Computed values

[HISS] Si dangling bond (backed by three Si) with added F near the interface of HfO2/SiO2 on Si(001), depth 0.6 Å in the Si, upper (001) face against SiO₂, interface 1 (remark: one site in one model; shallow levels aren't counted; a lower structure may be missing): stable charge state throughout the Si band gap = 0.00 e
[HSE] Hf on Si's site near the interface of SiO2 on Si(001) (model 3), at a depth of 1.7 Å in amorphous SiO₂ from interface 2, 4-fold coordinated by O (remark: one site in one model; shallow levels aren't counted): stable charge state throughout the Si band gap = 0.00 e
[HISS] threefold-coordinated Si (three Si neighbours) with added OH, close to the interface of Al₂O₃ on Si(001), depth 0.6 Å in the Si, lower (001) face against Al₂O₃, interface 2 (remark: one site in one model; shallow levels aren't counted; a lower structure may be missing; its depth differs with its charge): stable charge state throughout the Si band gap = 0.00 e
[HISS] near-interface H interstitial in Si₃N₄/Si(111), 2.4 Å on the Si side of interface 2, coordinated by 1 Si at charge +1 and by 1 Si at charge -1 (remark: one site in one model; shallow levels aren't counted): stable charge state throughout the Si band gap = 1 e